Formula  System  Functional  Remark  Integrated s spin density within the atom's PAW sphere [electrons]  n_p↑ − n_p↓ within the atomic PAW sphere [electrons]
amorphous In-Zn-O with In:Zn = 5:1  O atom (neighbours Zn at 1.98 Å (which has 4 O), In at 2.08 Å (5 O), In at 2.16 Å (5 O), In at 2.31 Å (6 O); 2.43 Å from the defect) at interstitial H (charge 0; as H on metal; nearest metals Zn at 1.7 Å, In at 2.1 Å, In at 3.0 Å, In at 3.1 Å and In at 3.2 Å)  r2SCAN meta-GGA  a learned potential made the glass; the structure isn't a minimum in HSE06; this form is never the stable one in HSE06  0.004  0.080
InGaZnO4 (amorphous)  O atom (neighbours Ga at 1.85 Å (which has 4 O), Ga at 1.89 Å (4 O), In at 2.03 Å (4 O); 2.65 Å from the defect) at an O vacancy (charge +1; the missing O was bonded to 1 In and 2 Ga; nearest metals Ga at 2.2 Å, In at 2.3 Å, Ga at 2.9 Å, In at 2.9 Å and Zn at 3.6 Å)  HSE06 on r2SCAN geometries  a learned potential made the glass; this form is never the stable one in HSE06  0.010  0.051